EuZnSb2 in P4/nmm was studied in r²SCAN+rVV10, where its absolute local spin moment on Eu including SOC equals 6.80 μB.